First-principles data

* CH3 adsorbed on the (111) face of rhodium already covered with 1.9 cyclopentadienyl ligands per square nanometer, lateral cell area: 1.57 nm²: optB88-vdW//rev-vdW-DF2 (remark: the same calculation in rev-vdW-DF2 missed its lab check on clean surfaces; the clean surface's cell may differ in width) E_ads − E_ads(clean surface), positive if weaker -0.01 eV